Crystal; Symmetry; Theory; Electron Frohlich coupling; Electron polaron binding [meV]; Hole Frohlich coupling; Hole polaron binding [meV]; Hole polaron mass [m_e]; Mean longitudinal polar phonon [meV]
Na3AuS2; R-3c; DFT (r2SCAN); 2.36; 75; 2.96; 95; 2.6; 31